Calculated properties

TiNiSi-type CoGeMn, (010)-oriented surface, 3.7 Å thick layer / HSEsol / theoretical bandgap energy 0.00 eV
Cs2PdTe2 (space group Immm), (100) surface, 4.1 Å film / hybrid DFT (HSE06) / theoretical bandgap energy 1.19 eV
tetragonal Ba$_2$S$_6$SnTi (space group No. 99) / HSEsol / theoretical bandgap energy 0.54 eV
monoclinic At$_4$CdSn (space group No. 11) / hybrid DFT (HSE06) / theoretical bandgap energy 1.58 eV
monoclinic HfS$_2$SeSnTe$_3$Zr (space group No. 8) / HISS / theoretical bandgap energy 0.00 eV
PtAg2Cu4 (space group R3m), (11-20) surface, 5.4 Å film / hybrid DFT (HSE06) / theoretical bandgap energy 0.00 eV
triclinic Br$_4$CoCr$_3$Te$_4$ (space group No. 1) / optB88-vdW / theoretical bandgap energy 0.32 eV
monoclinic AlO$_3$V (space group No. 11) / HISS (remark: not the ground state) / theoretical bandgap energy 4.36 eV
Li4V4Os4Sn3Pb (space group P-43m) / M08-SO / theoretical bandgap energy 2.88 eV
orthorhombic GeSeTe$_3$Zr (space group No. 36), 2D form, thickness 1 layer / HISS+SOC / theoretical bandgap energy 1.66 eV
ZrIrP (space group Pnma), (100) surface, 16.2 Å film / HISS / theoretical bandgap energy 0.00 eV
Pb4 S1 Se1 Te2 (space group Cm) / hybrid DFT (HSE06) / theoretical bandgap energy 0.91 eV
trigonal HfPtS$_6$Sn (space group No. 149) / HISS / theoretical bandgap energy 2.58 eV
AuInMg, (110)-oriented slab, ca. 9 Å thick, outermost gold exchanged for mercury / hybrid DFT (HSE06) / theoretical bandgap energy 0.00 eV
orthorhombic AsPSiZn (space group No. 24) / DFT (r2SCAN) / theoretical bandgap energy 1.40 eV
Hf$_2$MgNi$_2$, (100)-oriented slab, thickness: approx. 7 Å, indexing: ordered cell, substitution: Sc for outermost Hf / hybrid DFT (HSE06) / theoretical bandgap energy 0.00 eV